First-principles data

## dried amorphous SiO2, with strained, exposed Si and 1.4 free OH per nm², reaction O-H* + Ge2H6 → O-GeH3* + GeH4, 1.45 nm² cell
r²SCAN+rVV10 results
remark: one patch of a glass that a learned potential made; the slab has a lower form
H-Ge distance at the transition state (a bond that the reaction forms): 2.15 Å
Ge-O distance at the transition state (a bond that the reaction forms): 2.03 Å
O-H distance at the transition state (a bond that the reaction breaks): 1.04 Å
Ge-Ge distance at the transition state (a bond that the reaction breaks): 2.95 Å
lower bound on the transition state's imaginary frequency: 234 cm-1

## Cl-covered Ge(111), reaction SiH4(g) + Cl* → H* + SiH3Cl(g) (exchange with a surface group; the two bonds swap partners) at a surface Ge atom, 1.25 nm² cell
r²SCAN+rVV10 results
H-Ge distance at the transition state (a bond that the reaction forms): 1.74 Å
Si-Cl distance at the transition state (a bond that the reaction forms): 2.36 Å
H-Si distance at the transition state (a bond that the reaction breaks): 1.79 Å
Ge-Cl distance at the transition state (a bond that the reaction breaks): 2.48 Å
lower bound on the transition state's imaginary frequency: 420 cm-1